DFT results

At the LDA level, the (110) surface of Fe2Ir3Zn in P4/mmm (3.8 Å film) shows a D(E) averaged from about 0.2 eV below to about 0.2 eV above EF of 1.542 states/eV per atom, a spin polarization near the Fermi level of 3.33 % and a max. atomic spin moment ms of 2.277 μB.